First-principles data

harmonic transition-state theory on r2SCAN+rVV10//rev-vdW-DF2 predicts that CH$_3$C(C)C(C)CH* → CH$_2$C(C)C(C)CH* + H* on Ru(10$\bar{1}$1) (remark: the same calculation in rev-vdW-DF2 missed its lab check on barriers) has a log10 of the forward rate constant in s⁻¹ (200 °C) of 8.2, a log10 of the forward rate constant in s⁻¹ (300 °C) of 8.9, a log10 of the forward rate constant in s⁻¹ (400 °C) of 9.5 and a log10 of the backward rate constant in s⁻¹ (300 °C, per site at unit coverages) of 5.6.
harmonic transition-state theory on rev-vdW-DF2 predicts that the reaction Mo(N(CH3)2)4* → Mo(N(CH3)2)3* + N(CH3)2* on Mo(110) precovered with 11.4 O per nm² (1.75 nm² cell) (remark: this method missed its lab check on clean surfaces' barriers; includes a transfer of charge that depends on the cell, and is probably overstated; an adsorbed state may be short-lived; it may split as it lands; the layer has a lower arrangement that the search missed; the saddle has no imaginary mode on a rigid slab; the layer rearranges into a higher form than its reference, and a lower one may exist; getting through the layer probably has a higher barrier; may be too fast, as any rise to the separated fragments isn't counted) has a log10 of the forward rate constant in s⁻¹ (200 °C) of 4.1, a log10 of the forward rate constant in s⁻¹ (300 °C) of 4.7 and a log10 of the forward rate constant in s⁻¹ (400 °C) of 5.1.
harmonic transition-state theory on r2SCAN+rVV10//rev-vdW-DF2 gives the step AlF(ad) + H(ad) → HF(ad) + Al(ad) on the Rh (111) facet (remark: the same calculation in rev-vdW-DF2 missed its lab check on barriers; only an estimate, as no saddle converged; the slab's lower magnetic state isn't used) a log10 of the forward rate constant in s⁻¹ (200 °C, per site at unit coverages) of -13.2, a log10 of the forward rate constant in s⁻¹ (300 °C, per site at unit coverages) of -8.5, a log10 of the forward rate constant in s⁻¹ (400 °C, per site at unit coverages) of -5.1 and a log10 of the backward rate constant in s⁻¹ (300 °C, per site at unit coverages) of 12.8.